L12 PdAu3 (Pm-3m, No. 221) | r2SCAN | bulk modulus: 161 GPa